Simulation summary

DFT-r2SCAN predicts that Rb2TaOF5 (I4mm) has a r2SCAN gap without the coupling of 5.83 eV.

DFT-r2SCAN gives Au2Cu6Ge (P2/m) a resistivity times mean free path along worst axis of 15.3 ×10⁻¹⁶ Ω m².

DFT-HSE06 predicts that CsFeNaO3 (Cmcm) has a sizes of the largest moments within atomic spheres (Fe) of 3.12 μB and a sizes of the largest moments within atomic spheres (O) of 0.41 μB.

DFT-r2SCAN predicts that BaGe2Mn3 (P63/mmc) has a nearest neighbours (Mn–Ge) of 2.58 Å, a nearest neighbours (Mn–Mn) of 2.71 Å and a nearest neighbours (Ba–Ge) of 3.41 Å.